Simulation summary

r2SCAN meta-GGA predicts that Cu (Fm-3m, no. 225) (under uniaxial tension along [110], all other stress components relaxed) has an interatomic distance for the most elongated Cu–Cu neighbor pair under 8.8% tensile strain of 2.748 Å and an interatomic distance for the most elongated Cu–Cu neighbor pair under 10% tensile strain of 2.779 Å.

LAK on r2SCAN geometries predicts that an O atom (bonded to 2 In and 1 Ga; 2.67 Å from the defect) at interstitial H (charge +1; as a hydroxyl; nearest metals Ga at 2.4 Å, In at 2.6 Å, In at 2.6 Å, In at 2.9 Å and In at 3.2 Å) in indium gallium oxide (amorphous, 1 In per 1 Ga) (remark: such values missed their lab check; a learned potential made the glass) has a ¹⁷O C_Q of 5.94 MHz.

RPBE//r2SCAN+rVV10 gives the etch step *HfCl2 + *O + HF(g) + HF(g) → *HfCl2-F + *O-H + HF(g) (HF splitting its H-F bond over HfCl2 and O, with a second HF as the proton's relay) on chlorinated monoclinic HfO2(-111), with 2.3 terminal Cl and 6.9 bridging Cl per nm² (at a site where one Hf atom starts bonded to O at 1.98, O at 2.03, O at 2.06, O at 2.17, O at 2.31, Cl at 2.42, Cl at 2.73 Å, 1.31 nm² cell) (remark: not checked against measurements; a better way to the gas may need less; includes the strain of a crowded layer) a ΔE_des of the gaseous product of 0.22 eV.

LAK on r2SCAN geometries predicts that an O atom (bonded to 2 In and 1 Ga; 3.57 Å from the defect) at interstitial H (charge +1; as a hydroxyl; nearest metals In at 2.6 Å, In at 2.7 Å, Ga at 3.0 Å, Ga at 3.1 Å and Zn at 3.1 Å) in underdense amorphous InGaZnO4 of density 5.24 g/cm³ (remark: such values missed their lab check; a learned potential made the glass) has a ¹⁷O C_Q of 4.89 MHz.

DFT (PBEsol) predicts that the scandium nickel silicide Sc3Ni4Si4 (Immm, no. 71) (structure optimized with r2SCAN, axes chosen so that c > b > a) has a resistivity–mean free path product for transport along a, constant-λ approximation of 15.4 ×10⁻¹⁶ Ω m², a (ρ₀λ)_b, constant mean free path of 31.0 ×10⁻¹⁶ Ω m², a product of bulk resistivity and electron mean free path for current along c, with constant mean free path of 20.3 ×10⁻¹⁶ Ω m² and a ratio λ/⟨σ⟩ of mean free path to direction-averaged conductivity (constant λ) of 20.5 ×10⁻¹⁶ Ω m².

CCSD(T)//PBE0-D3(BJ) predicts that the gas-phase reaction SnH3(SH) → SnH2 + H2S (remark: not checked against measurements) has a reaction enthalpy at 298 K of 124.0 kJ/mol.

HSE06 ΔSCF on r2SCAN+rVV10 geometries gives a Cl atom (bonded to Zn; accepting an H bond from O; one of 2 alike) of intact adsorbed ZnCl2 on hydroxylated α-Al2O3(0001) (15.3 bridging OH/nm²) (θ = 0.73 nm⁻²) (remark: not checked against measurements) a ΔE_B(Cl 2p3/2) relative to Zn-bonded Cl in ZnCl2 gas of -3.61 eV.

r2SCAN+rVV10 predicts that polar Pca2₁ HfO2 with cation-site fractions of 6.25% Si and 6.25% Ce (zero pressure, one Hf28Si2Ce2O64 SQS) has a volumetric mass density of 9.811 g/cm^3 and an effective polar phonon wavenumber of 285 cm-1.

LAK on r2SCAN geometries predicts that a Zn atom (bonded to 4 O; 3.52 Å from the defect) at an O vacancy holding one H (charge -1; as H on metal; the missing O was bonded to 4 Zn; nearest metals Zn at 1.7 Å, Zn at 2.1 Å, Zn at 2.2 Å, Zn at 2.7 Å and Ga at 3.1 Å) in gallium zinc oxide (amorphous, 1 Ga per 5 Zn) (remark: such values missed their lab check; a learned potential made the glass; it may ionize in a larger cell; metals trap two of the electrons, and in HSE06 such forms are almost never as stable as charge +1) has a QCC C_Q for Zn-67 of 18.3 MHz.

r2SCAN+rVV10 gives the dimer-reconstructed Si(100)-(2×1) surface, each dimer atom capped by one H, after uptake of 3.4 HCl nm⁻² (in-plane supercell area: 1.18 nm2) (remark: a rebuilt layer, which a real surface needn't reach) an average Bader charge, before surface modification, on surface Si atoms that receive 1 added H of 0.51 e, an average Bader charge on surface Si atoms with 1 added H, after surface modification of 1.21 e, a ⟨d(Si–Si)⟩ of the intact back bonds before modification for surface Si bonded to 1 of the added H atoms of 2.358 Å and a mean Si–Si back-bond length after modification, intact back bonds of surface Si bonded to 1 added H of 2.335 Å.

DLPNO-CCSD(T)/CBS//B3LYP-D4 plus ωB97M-V/SMD solvation gives the aqueous reaction Si(CH3)3(OSiF3) + H2O → Si(OH)(CH3)3 + SiF3(OH) (undissociated molecules at 1 mol/L in pure water, no explicit solvent) (remark: checked against only a few measurements) a Gibbs free energy of reaction at 25 °C of 12.7 kJ/mol.

r2SCAN meta-GGA predicts that hcp Ru(11-20) after random deposition of 7.5 F atoms per nm² and a subsequent anneal (2 structures sampled and averaged, surface repeat unit of 80 Å²) has a mean Ru-F bond length between added atoms and substrate of 2.08 Å.

r2SCAN+rVV10 gives polar orthorhombic (Pca21) HfO2 with Dy on 6.25% of the cation sites and compensating vacancies on 1.56% of the O sites (stress-free, one quasi-random Hf30Dy2O63 cell) (remark: not checked against measurements) a mean optical dielectric constant of 4.68.

harmonic transition-state theory on r2SCAN+rVV10//rev-vdW-DF2 predicts that scission of CH3CC* into CH2CC* and H* on Si-terminated MnP-type RhSi(011) (cell axes ordered b < a < c) (remark: the same calculation in rev-vdW-DF2 missed its lab check on barriers) has a decadic logarithm of the forward rate coefficient in s⁻¹ at 200 °C of -6.2, a decadic logarithm of the forward rate coefficient in s⁻¹ at 300 °C of -2.8, a decadic logarithm of the forward rate coefficient in s⁻¹ at 400 °C of -0.5 and a base-10 logarithm of the per-site reverse rate constant in s⁻¹ at 300 °C and unit coverages of 3.3.

r2SCAN+rVV10//rev-vdW-DF2 predicts that adsorbed SiF2N(CH3)2 on Si-terminated tetragonal MoSi2(112) (remark: the same calculation in rev-vdW-DF2 missed its lab check) has an E_form relative to CH4, NH3, SiH4, HF and H2 gases of -2.88 eV.

LAK on r2SCAN geometries gives an O atom (bonded to 3 In; 3.68 Å from the defect) at an O vacancy holding two H (charge +2; as one H on metal and a hydroxyl; the missing O was bonded to 3 In and 1 Zn; nearest metals Zn at 1.8 Å, In at 2.1 Å, In at 2.4 Å, In at 2.4 Å and Ga at 3.8 Å) in amorphous oxide with a metal composition of In:Ga:Zn = 2:1:1 (remark: such values missed their lab check; a learned potential made the glass) a ¹⁷O C_Q of 3.02 MHz.

r2SCAN-D4//PBE0-D3(BJ) gives the gas-phase reaction [HfBr4]2 → 2 HfBr4 (remark: not checked against measurements) a dissociation enthalpy at 298 K of 15.0 kJ/mol.

HSE06-D3(BJ)//r2SCAN+rVV10 gives the reaction SiH2Cl2(g) → SiHCl2* + H* (dissociative adsorption) at the two atoms of one dimer (bare Si and bare Si) on clean Si(001)-(2×1) with one subsurface Ge atom just below the reaction site (2.36 nm² simulation cell) (remark: not checked against measurements) an adsorption energy prior to reaction, negative for binding of -0.62 eV and an E(product) − E(separated reactants) of -2.51 eV.

PBEsol at r2SCAN's lattice gives Ca_Ga-Li_Ga in gallium nitride GaN (charge -2, Cs symmetry, local vibrational mode: the 2nd highest of 5 found about its light atoms, mainly a stretch of N-Li, in a phonon gap) (remark: its lab check passed, but had no case like this; the defect has a further local mode, which wasn't calculated; further local modes may be missing) a harmonic vibrational wavenumber of 486 cm-1.

rev-vdW-DF2 predicts that SiI3CH2CHCH2 adsorbed on Si-terminated CoSi2(111) (remark: this method missed its lab check on binding energies) has a harmonic free energy of adsorption at 10 Pa and 200 °C of 0.64 eV, a harmonic free energy of adsorption at 10 Pa and 300 °C of 0.97 eV and a harmonic free energy of adsorption at 10 Pa and 400 °C of 1.29 eV.

r2SCAN meta-GGA gives the Si DB (back-bond neighbors: 1 Ge, 1 O, 1 Si) near the SiO2/strained Si0.5Ge0.5(001) interface (in-plane lattice constant of Si) (0.7 Å into the Si0.5Ge0.5 from interface 2, total charge +1, reaction: Si-H → bare Si + H in a nearby bond) (remark: one path at one site in one model; the products have a lower arrangement; the same calculation in HSE06 missed its lab check) an activation energy of the reverse reaction of 0.21 eV.

PBE0-D3(BJ)//ωB97X-D3(BJ) predicts that the gas-phase electron-impact dissociative ionization TeBr3 + e⁻ → Br⁺ + TeBr2 + 2e⁻ (remark: not checked against measurements) has a thermodynamic threshold energy at 0 K of 13.05 eV.

HSE06 hybrid DFT predicts that Si,C-codoped wurtzite AlN with 4.17% of the cation sites occupied by Si and 4.17% of the anion sites by C (zero pressure, one Al46Si2C2N46 SQS) has an open-circuit LA velocity along c, v_L^D of 11.18 km/s.

HSE06 + Boltzmann transport with a constant relaxation time gives Sr3Hg2 (P4/mbm) (r2SCAN structure) (remark: the same calculation in r2SCAN missed its lab check on Hall coefficients for a constant mean free path; a lower, magnetic state may exist; the mean Hall coefficient's sign depends on the scattering that is assumed) a low-field Hall coefficient R_0 for H ∥ a at T = 295 K of -0.236 ×10⁻¹⁰ m³/C, an ordinary part of the weak-field Hall coefficient at 295 K for H//c (R_H < 0 if electron-like) of 0.118 ×10⁻¹⁰ m³/C and a direction-averaged ordinary low-field Hall coefficient R_H at 295 K (negative for electrons) of -0.118 ×10⁻¹⁰ m³/C.